First-principles data

Formula; Symmetry; System; Theory; Remark; Formation energy [eV]
VMo6; R-3m; neutral V vacancy, 28-atom cell, Mo-rich; MACE-MPA-0 (machine-learned potential); -; 2.97
Cl1 Sb1 Te1; -; neutral Sb-site vacancy in a sheet, 36-atom supercell, referenced to the pure elements; PBEsol; -; 2.29
tetragonal As6 B1 Ga4 In1; P-4m2; neutral As-site vacancy (next to 4 Ga), 24-atom supercell, referenced to the pure elements; r2SCAN; -; 3.37
Ti3Si2; P4/mbm; neutral Ti vacancy (6-fold site), 30-atom cell, Ti-rich; r2SCAN+D3(BJ)-ATM; -; 3.90
La4Te2SeS; P2/m; neutral La vacancy (next to 1 S, 2 Se and 3 Te), 32-atom cell, from the pure elements; r2SCAN; -; 2.06
tetragonal Pt6 Sb1 Zn1; P4/mmm; neutral Pt-site vacancy (next to 8 Pt and 4 Zn), 32-atom supercell, referenced to the pure elements; SOGGA; doubtful: it includes the strain energy of another functional's geometry; 2.05
LaZr2CrN4; P21/m; neutral Cr vacancy, 32-atom cell, from the pure elements; PBEsol; -; 0.69
Ti2Zr2MoC5; R3m; neutral C vacancy (site 5 of 5), 40-atom cell, from the pure elements; PBEsol; -; -0.05
cubic Ga12 Pd1 Y4; Im-3m; neutral Ga-on-Y antisite, 34-atom supercell, referenced to the pure elements; SevenNet-l3i5 (machine-learned potential); -; 2.74
rhombohedral Al1 N7 Sc4 Y2; R-3m; neutral Li interstitial, 42-atom supercell, referenced to the pure elements; PET-OMAD-S (machine-learned potential); -; 1.94
PrBi2O4I; P4/mmm; neutral Bi-on-I antisite, 32-atom cell, from the pure elements; r2SCAN; -; 3.21
monoclinic Cs2 Pb2 Se4 Sr1; C2/m; neutral Cs self-interstitial, 27-atom supercell, referenced to the pure elements; optB88-vdW; doubtful: it includes the strain energy of another functional's geometry; 0.76
MgCdZn6O8; P3m1; neutral Zn vacancy (site 2 of 2), 32-atom cell, from the pure elements; PBEsol; -; 5.67
trigonal Br6 Cd1 Cs1 Y1; P312; neutral Cs self-interstitial, 27-atom supercell, referenced to the pure elements; optPBE-vdW; doubtful: it includes the strain energy of another functional's geometry; -1.31
monoclinic ordered SnSe1.5Te0.5; Pm; neutral Te-on-Sn antisite (next to 5 Se and 1 Te), 24-atom supercell, referenced to the pure elements; HSE06+D3(BJ); doubtful: it includes the strain energy of another functional's geometry; 1.24
Ga3AlAs2Sb2; Cmm2; neutral As vacancy, 32-atom cell, from the pure elements; PET-OMat-S (machine-learned potential); -; 2.90
MgZn3SSe3; Cm; neutral Mg vacancy, 32-atom cell, from the pure elements; TM; doubtful: it includes the strain energy of another functional's geometry; 4.89
cubic Al1 Pt1 Ru1 Zn1; F-43m; neutral Zn-on-Ru antisite, 32-atom supercell, referenced to the pure elements; LDA; doubtful: it includes the strain energy of another functional's geometry; 0.20
Zr2Ru12Si7; P-6; neutral Si vacancy (3-fold site), 42-atom cell, from the pure elements; r2SCAN; -; 2.36
trigonal Al1 As3 Ga1 In1; P3m1; neutral As-site vacancy (next to 3 Al and 1 In), 24-atom supercell, referenced to the pure elements; r2SCAN; -; 3.81
triclinic As4 Ca1 In2 Sr2; P-1; neutral In-on-As antisite (next to 1 Ca, 3 In and 3 Sr), 36-atom supercell, referenced to the pure elements; r2SCAN; -; 2.07
orthorhombic ordered Ga0.125Al0.875As; Amm2; neutral As-on-Al antisite (site 1 of 4), 64-atom supercell, referenced to the pure elements; PET-OMat-S (machine-learned potential); -; 2.04
tetragonal Ga2Se3 (gallium(III) selenide); I41md; neutral Se-on-Ga antisite, Ga-rich case, periodic cell with 40 atoms; r2SCAN+rVV10; -; 4.45
TaNbC2; P-1; neutral Ta vacancy (site 2 of 2), 32-atom cell, from the pure elements; HSE06; doubtful: it includes the strain energy of another functional's geometry; 5.09